1. trigonal MgIn2SnO6 (magnesium indium tin oxide) (P-3m1): rev-vdW-DF2 computed band gap 0.0 eV
2. ZrHf2Se6 (P-31m): r2SCAN+D3(BJ) computed band gap 0.7 eV
3. rhombohedral PbHfS3 (lead hafnium sulfide) (R3c), -2.4% biaxial strain in the (0001) plane: GLLB-SC computed band gap 2.0 eV
4. orthorhombic TaW2MoSe8 (tantalum tungsten molybdenum selenide) (Imm2): rev-vdW-DF2 computed band gap 0.0 eV
5. orthorhombic LuHfNO2 (Imma): B1WC computed band gap 1.8 eV
6. monoclinic CdBr3 (cadmium bromide) (C2): PBEsol computed band gap 2.2 eV
7. cubic KLaTi2O6 (potassium lanthanum titanium oxide) (Fm-3m): B3LYP computed band gap 3.7 eV
8. trigonal NbW2MoS8 (niobium tungsten molybdenum sulfide) (P3m1): HSE12 computed band gap 0.0 eV
9. rhombohedral CdSbP (R3m): HSE06 computed band gap 0.0 eV
10. tetragonal Pb2AgCuS2F2 (P-4m2): AM05 computed band gap 1.3 eV
11. tetragonal BaYSe2H (P4/mmm), on the lattice of BaYSe2F: HSE06 computed band gap 2.4 eV
12. SiSn (P3m1): LDA computed band gap 0.2 eV